GFN1-xTB (tight binding) run on Ga4PAs2Sb (P-4m2) finished: Hill shear modulus = 26.96 GPa, Young's modulus E in the Hill approximation = 70.33 GPa, single-crystal elastic constant C11 = 98.42 GPa, single-crystal elastic constant C12 = 34.25 GPa, single-crystal elastic constant C13 = 46.36 GPa, single-crystal elastic constant C33 = 87.88 GPa
HSE06 run on CuAgGeS2Te (Cm), -1.5% biaxial strain in the (010) plane finished: theoretical Eg = 1.19 eV
vdW-DF3-opt2 run on Rb4HCl2Br (P2/m) finished: theoretical Eg = 3.28 eV
HSE03 run on YInS2 (R-3m), on the lattice of ScInS2 finished: theoretical min. direct gap = 1.751 eV
r²SCAN+rVV10 run on W2O2I3Br5 (P1) finished: V/N = 28.3 Å³ per atom
PBEsol run on BeZnGe2P2As2 (P1) finished: ΔHf = -0.18 eV per atom
r2SCAN run on Bi3SbIn4O12 (Pm) finished: theoretical Eg = 2.70 eV
SCAN+rVV10 run on Rb2SnZn2Te4 (C2/m) (remark: doubtful) finished: directionally averaged hole effective mass (harmonic mean) = 0.724 m0
PBEsol run on Mg2HgZn2S5 (R3m) (remark: doubtful) finished: average high-frequency dielectric constant = 5.829, directionally averaged long-wavelength refractive index = 2.414
mTASK run on Lu2YAlO6 (R-3) (remark: doubtful) finished: directionally averaged hole effective mass (harmonic mean) = 2.085 m0
r²SCAN+SOC run on GaInNAs (Pmn2_1) finished: V/N = 18.7 Å³ per atom
PBEsol run on Cs3RbBr4 (Cmmm), +1% uniaxial strain along [001] finished: static dielectric constant = 5.8
r²SCAN+rVV10 run on MnRu3Ga2 (P-3m1) finished: V/N = 13.2 Å³ per atom
PET-OMAD-S (machine-learned potential) run on CuInSiTe3Se (P1) finished: ΔHf = -0.19 eV per atom
HSE06 run on Nb11Cu (Immm) finished: theoretical Eg = 0.00 eV
TPSSh run on CsNaNb2O6 (Pm) finished: theoretical min. direct gap = 3.609 eV